Computed values

Task: estimate the Boltzmann equation in r2SCAN result for AlFeO3 (R-3).
Answer: off-diagonal share of the lattice thermal conductivity at 300 K from r2SCAN Boltzmann transport 3.30 % and mean phonon Γ/ω at 300 K (r2SCAN BTE) 1.40 %

Task: estimate the Boltzmann equation in r2SCAN result for Cd6GeO8 (Fm-3m).
Answer: off-diagonal share of the lattice thermal conductivity at 300 K from r2SCAN Boltzmann transport 7.89 %, κ_L,max/κ_L,min at 300 K (r2SCAN, BTE) 1.00, r2SCAN BTE phonon thermal conductivity κ_ph in the direction of poorest heat conduction at 300 K 5.01 W/m-K, average frequency-normalised phonon broadening at 300 K at the r2SCAN level 3.7 % and average lattice thermal conductivity at 300 K (r2SCAN) 5.01 W/m-K

Task: estimate the Boltzmann equation in r2SCAN result for ordered Hg0.5Cd0.5Se0.5S0.5 (R3m).
Answer: off-diagonal share of the lattice thermal conductivity at 300 K from r2SCAN Boltzmann transport 6.07 %, κ_L,max/κ_L,min at 300 K (r2SCAN, BTE) 1.80, r2SCAN BTE phonon thermal conductivity κ_ph in the direction of poorest heat conduction at 300 K 0.74 W/m-K, mean phonon Γ/ω at 300 K (r2SCAN BTE) 5.77 % and average lattice thermal conductivity at 300 K (r2SCAN) 1.13 W/m-K

Task: estimate the Boltzmann equation in r2SCAN+rVV10 result for In3SbSe6 (P-1).
Answer: off-diagonal share of the lattice thermal conductivity at 300 K from r2SCAN Boltzmann transport 28.13 %, κ_L,max/κ_L,min at 300 K (r2SCAN, BTE) 3.24, r2SCAN BTE phonon thermal conductivity κ_ph in the direction of poorest heat conduction at 300 K 0.38 W/m-K, mean phonon Γ/ω at 300 K (r2SCAN BTE) 5.49 %, average lattice thermal conductivity at 300 K from the Boltzmann transport equation with r2SCAN 0.73 W/m-K and average lattice thermal conductivity at 300 K for a grain size of 20 nm (r2SCAN+rVV10) 0.538 W/m-K

Q: What does Boltzmann equation in r2SCAN give for SrLi2SiO4 (P3_121)?
A: The off-diagonal share of the lattice thermal conductivity at 300 K from r2SCAN Boltzmann transport is 11.46 %, the κ_L,max/κ_L,min at 300 K (r2SCAN, BTE) is 1.01, the r2SCAN BTE phonon thermal conductivity κ_ph in the direction of poorest heat conduction at 300 K is 3.85 W/m-K, the mean phonon Γ/ω at 300 K (r2SCAN BTE) is 1.94 % and the average lattice thermal conductivity at 300 K from the Boltzmann transport equation with r2SCAN is 3.88 W/m-K.

Q: What does Boltzmann equation in r2SCAN give for Cu4TiTe4 (I-42m)?
A: The off-diagonal share of the lattice thermal conductivity at 300 K from r2SCAN Boltzmann transport is 2.15 %, the κ_L,max/κ_L,min at 300 K (r2SCAN, BTE) is 1.17, the r2SCAN BTE phonon thermal conductivity κ_ph in the direction of poorest heat conduction at 300 K is 3.40 W/m-K, the mean phonon Γ/ω at 300 K (r2SCAN BTE) is 2.12 % and the average lattice thermal conductivity at 300 K (r2SCAN) is 3.8 W/m-K.

Q: What does Boltzmann equation in r2SCAN+rVV10 give for HgZn2Se3 (Cc)?
A: The off-diagonal share of the lattice thermal conductivity at 300 K from r2SCAN Boltzmann transport is 9.76 %, the κ_L,max/κ_L,min at 300 K (r2SCAN, BTE) is 1.33, the r2SCAN BTE phonon thermal conductivity κ_ph in the direction of poorest heat conduction at 300 K is 1.23 W/m-K, the mean phonon Γ/ω at 300 K (r2SCAN BTE) is 3.33 % and the average lattice thermal conductivity at 300 K from the Boltzmann transport equation with r2SCAN is 1.45 W/m-K.

Task: estimate the Boltzmann equation in r2SCAN result for ScBiO3 (R3c).
Answer: off-diagonal share of the lattice thermal conductivity at 300 K from r2SCAN Boltzmann transport 14.92 %, κ_L,max/κ_L,min at 300 K (r2SCAN, BTE) 1.07, r2SCAN BTE phonon thermal conductivity κ_ph in the direction of poorest heat conduction at 300 K 3.28 W/m-K, mean phonon Γ/ω at 300 K (r2SCAN BTE) 4.48 % and average lattice thermal conductivity at 300 K (r2SCAN) 3.36 W/m-K